Computed values

LAK run on CuSe2 in Pnnm, r2SCAN structure, axes c < a < b finished: mean Fermi velocity = 5.96 ×10⁵ m/s
DFT-HSE06 run on B33 TiNi in Cmcm, r2SCAN structure, axes a < c < b finished: mean Fermi velocity = 4.97 ×10⁵ m/s
r²SCAN+SOC run on La₃Ni₃Zn in Cmcm, r2SCAN structure, axes a < b < c finished: mean Fermi velocity = 3.00 ×10⁵ m/s
DFT-PBEsol run on LaIrAs in I4₁md, r2SCAN structure finished: mean Fermi velocity = 3.81 ×10⁵ m/s
DFT-r2SCAN run on Nb5Se4 in I4/m, r2SCAN structure finished: mean Fermi velocity = 4.11 ×10⁵ m/s
DFT-r2SCAN run on Pt₅AlP in P4/mmm, r2SCAN structure finished: mean Fermi velocity = 7.58 ×10⁵ m/s
r²SCAN+SOC run on Hf₂Ni in I4/mcm, r2SCAN structure finished: mean Fermi velocity = 2.04 ×10⁵ m/s
DFT-PBEsol run on ScOs₃B₄ in Cmcm, r2SCAN structure, axes a < c < b finished: mean Fermi velocity = 4.01 ×10⁵ m/s